{"formula": "USTe", "sg": "P4/nmm, tetragonal", "xc": "SevenNet-l3i5 (machine-learned potential)", "elastic constant C44 [GPa]": 24.53, "highest Γ-point phonon frequency of the simulation cell [cm-1]": 279.8, "Poisson's ratio from the Hill-averaged bulk and shear moduli": 0.365, "polycrystalline longitudinal elastic wave velocity vl [km s⁻¹]": 3.428, "transverse sound velocity vt of the polycrystalline aggregate [km s⁻¹]": 1.581, "Debye temperature ΘD from the average sound velocity [K]": 179.8}
{"formula": "cadmium diarsenide", "sg": "I4122, tetragonal", "xc": "r²SCAN", "elastic constant C44 [GPa]": 33.67, "Poisson's ratio from the Hill-averaged bulk and shear moduli": 0.288}
{"formula": "Rb2CaMgSb2", "sg": "P-4m2, tetragonal", "xc": "r²SCAN", "elastic constant C44 [GPa]": 8.35, "Poisson's ratio from the Hill-averaged bulk and shear moduli": 0.262, "polycrystalline longitudinal elastic wave velocity vl [km s⁻¹]": 3.269, "transverse sound velocity vt of the polycrystalline aggregate [km s⁻¹]": 1.856, "Debye temperature ΘD from the average sound velocity [K]": 183.4}
{"formula": "FeRuNi2Au4", "sg": "P4mm, tetragonal", "case": "superlattice with 1/1 periodicity", "xc": "PET-OMat-S (machine-learned potential)", "elastic constant C44 [GPa]": 39.72, "Poisson's ratio from the Hill-averaged bulk and shear moduli": 0.385, "polycrystalline longitudinal elastic wave velocity vl [km s⁻¹]": 3.748, "transverse sound velocity vt of the polycrystalline aggregate [km s⁻¹]": 1.620, "Debye temperature ΘD from the average sound velocity [K]": 221.4}
{"formula": "PtInSi", "sg": "P4/nmm", "xc": "SevenNet-l3i5 (machine-learned potential)", "elastic constant C44 [GPa]": 6.37, "highest Γ-point phonon frequency of the simulation cell [cm-1]": 273.6, "Poisson's ratio from the Hill-averaged bulk and shear moduli": 0.436, "polycrystalline longitudinal elastic wave velocity vl [km s⁻¹]": 3.373, "transverse sound velocity vt of the polycrystalline aggregate [km s⁻¹]": 1.137, "Debye temperature ΘD from the average sound velocity [K]": 143.6}
{"formula": "Zr3CuAuIn", "sg": "P4/mmm", "case": "1 + 1 superlattice", "xc": "PET-MAD-S 1.6 (machine-learned potential)", "elastic constant C44 [GPa]": 62.59, "Poisson's ratio from the Hill-averaged bulk and shear moduli": 0.351, "polycrystalline longitudinal elastic wave velocity vl [km s⁻¹]": 3.911, "transverse sound velocity vt of the polycrystalline aggregate [km s⁻¹]": 1.875, "Debye temperature ΘD from the average sound velocity [K]": 233.0}
{"formula": "Tb2CuInC", "sg": "P4/mmm, tetragonal", "xc": "SevenNet-0 (machine-learned potential)", "elastic constant C44 [GPa]": 24.66, "highest Γ-point phonon frequency of the simulation cell [cm-1]": 753.3, "Poisson's ratio from the Hill-averaged bulk and shear moduli": 0.347, "polycrystalline longitudinal elastic wave velocity vl [km s⁻¹]": 3.889, "transverse sound velocity vt of the polycrystalline aggregate [km s⁻¹]": 1.884, "Debye temperature ΘD from the average sound velocity [K]": 230.6}
{"formula": "Co3Pt", "sg": "P4/mmm", "xc": "MACE-MPA-0 (machine-learned potential)", "elastic constant C44 [GPa]": 133.5, "highest Γ-point phonon frequency of the simulation cell [cm-1]": 225.2, "Poisson's ratio from the Hill-averaged bulk and shear moduli": 0.289, "polycrystalline longitudinal elastic wave velocity vl [km s⁻¹]": 5.384, "transverse sound velocity vt of the polycrystalline aggregate [km s⁻¹]": 2.931, "Debye temperature ΘD from the average sound velocity [K]": 421.3}
{"formula": "GeSe2", "sg": "I-42d", "xc": "PET-MAD-S 1.6 (machine-learned potential)", "elastic constant C44 [GPa]": 23.19, "Poisson's ratio from the Hill-averaged bulk and shear moduli": 0.225, "polycrystalline longitudinal elastic wave velocity vl [km s⁻¹]": 2.978, "transverse sound velocity vt of the polycrystalline aggregate [km s⁻¹]": 1.773, "Debye temperature ΘD from the average sound velocity [K]": 192.3}
{"formula": "Cu2CrSbTe4", "sg": "R-3m", "case": "1 + 1 superlattice", "xc": "MACE-MPA-0 (machine-learned potential)", "elastic constant C44 [GPa]": 1.52, "Poisson's ratio from the Hill-averaged bulk and shear moduli": 0.402}
{"formula": "HgCdSSe", "sg": "R3m, rhombohedral", "xc": "Stillinger-Weber (force field)", "elastic constant C44 [GPa]": 24.92, "highest Γ-point phonon frequency of the simulation cell [cm-1]": 361.9, "Poisson's ratio from the Hill-averaged bulk and shear moduli": 0.294, "polycrystalline longitudinal elastic wave velocity vl [km s⁻¹]": 3.784, "transverse sound velocity vt of the polycrystalline aggregate [km s⁻¹]": 2.043, "Debye temperature ΘD from the average sound velocity [K]": 228.1}
{"formula": "FeCoPd3", "sg": "R3m", "xc": "SevenNet-l3i5 (machine-learned potential)", "elastic constant C44 [GPa]": 55.66, "highest Γ-point phonon frequency of the simulation cell [cm-1]": 433.8, "Poisson's ratio from the Hill-averaged bulk and shear moduli": 0.312, "polycrystalline longitudinal elastic wave velocity vl [km s⁻¹]": 5.010, "transverse sound velocity vt of the polycrystalline aggregate [km s⁻¹]": 2.618, "Debye temperature ΘD from the average sound velocity [K]": 360.4}
{"formula": "Fe3Pt4Ni", "sg": "I4/mmm, tetragonal", "xc": "GGA-PBEsol", "elastic constant C44 [GPa]": 129.7, "Poisson's ratio from the Hill-averaged bulk and shear moduli": 0.302, "polycrystalline longitudinal elastic wave velocity vl [km s⁻¹]": 4.911, "transverse sound velocity vt of the polycrystalline aggregate [km s⁻¹]": 2.615, "Debye temperature ΘD from the average sound velocity [K]": 367.1}
{"formula": "Zr6CN", "sg": "P312", "xc": "PET-OMAD-S (machine-learned potential)", "elastic constant C44 [GPa]": 60.65, "highest Γ-point phonon frequency of the simulation cell [cm-1]": 557.2, "Poisson's ratio from the Hill-averaged bulk and shear moduli": 0.292, "polycrystalline longitudinal elastic wave velocity vl [km s⁻¹]": 5.500, "transverse sound velocity vt of the polycrystalline aggregate [km s⁻¹]": 2.981, "Debye temperature ΘD from the average sound velocity [K]": 378.8}
{"formula": "Mg4Ta2Pd3Pt3", "sg": "P4/mmm, tetragonal", "case": "superlattice with 1/1 periodicity", "xc": "PET-MAD-S 1.6 (machine-learned potential)", "elastic constant C44 [GPa]": 78.33, "Poisson's ratio from the Hill-averaged bulk and shear moduli": 0.311, "polycrystalline longitudinal elastic wave velocity vl [km s⁻¹]": 4.040, "transverse sound velocity vt of the polycrystalline aggregate [km s⁻¹]": 2.115, "Debye temperature ΘD from the average sound velocity [K]": 280.5}
{"formula": "Zr2Ge", "sg": "I4/mcm, tetragonal", "xc": "PET-OMat-S (machine-learned potential)", "elastic constant C44 [GPa]": 96.49, "highest Γ-point phonon frequency of the simulation cell [cm-1]": 246.1, "Poisson's ratio from the Hill-averaged bulk and shear moduli": 0.216, "polycrystalline longitudinal elastic wave velocity vl [km s⁻¹]": 5.748, "transverse sound velocity vt of the polycrystalline aggregate [km s⁻¹]": 3.460, "Debye temperature ΘD from the average sound velocity [K]": 418.8}
{"formula": "Ru2Ni4Al2C", "sg": "P4/mmm, tetragonal", "xc": "PET-OMat-S (machine-learned potential)", "elastic constant C44 [GPa]": 109.4, "highest Γ-point phonon frequency of the simulation cell [cm-1]": 691.5, "Poisson's ratio from the Hill-averaged bulk and shear moduli": 0.306, "polycrystalline longitudinal elastic wave velocity vl [km s⁻¹]": 6.203, "transverse sound velocity vt of the polycrystalline aggregate [km s⁻¹]": 3.280, "Debye temperature ΘD from the average sound velocity [K]": 480.1}